Sn2IrLa8 (#12) was studied in r²SCAN, where its Sn 5s electron count per atom (filled states) equals 1.3, its normalized first moment of the occupied Sn 5s projected density of states about EF equals -7.18 eV, its Sn 5p electron count per atom (filled states) equals 2.8 and its normalized first moment of the occupied Sn 5p projected density of states about EF equals -1.93 eV.
Within r²SCAN, CsTlSe2O8 (#148) is found to have a Se 4p electron count per atom (filled states) of 1.4, an occupied Se 4p band center relative to the valence band maximum of -4.92 eV, an O 2p electron count per atom (filled states) of 4.9 and an occupied O 2p band center relative to the valence band maximum of -1.91 eV.